Calculated properties

compound, symmetry, method, lowest Γ-point phonon frequency excluding acoustic modes (imaginary reported as negative) [cm-1]
SrCaGe, P6̄2m, PET-MAD-S 1.6 (machine-learned potential), 85.39
BaCaZn, C2/m, GGA-PBEsol, 41.40
Mg₅IrPd₄, P4/mmm, GGA-PBEsol, 58.80
YIrPtSi₂, P4/nmm, PET-MAD-S 1.6 (machine-learned potential), 57.81
La₂LuScO₆, P3m1, GGA-PBEsol, 63.47
CdHg₂SeTe₂, Cmc2₁, GGA-PBEsol, 20.40
Ti6RhCu, I4/mmm, GGA-PBEsol, 120.6
SrCuBiSe₃, P2₁/m, GGA-PBEsol, 35.85
HfV3In2C2, P3m1, GGA-PBEsol, 67.47
ScRu₂CoGa₄, R3̄m, PET-OMat-S (machine-learned potential), 87.64
V₅Al₃, I4/mmm, PET-OMAD-S (machine-learned potential), 157.2
Co₂NiGa₃, P4/mmm, GGA-PBEsol, 113.4